Crystal, System, Functional, Remark, Initial-state V 2p3/2 core-level shift vs. V bonded to O and 3 Cl in gas-phase VOCl₃ [eV]
"hydroxylated α-cristobalite SiO₂(101) (single silanols, 4.9 OH/nm²)", "V atom (in Cl2HOV; bonded to O and 2 Cl, and to 2 O of the surface) of the adsorbed product of the step O-VCl3* + H2O + H2O → O-VCl2(OH)* + HCl + H2O (earlier: VCl4 binds at O-H and loses Cl as HCl), surface coverage 0.61 nm⁻²", r2SCAN ΔSCF on r2SCAN+rVV10 geometries, not checked against measurements; the product may have lower forms; about the mean of a spin-split line; less sure for a transition metal in a compound, -0.82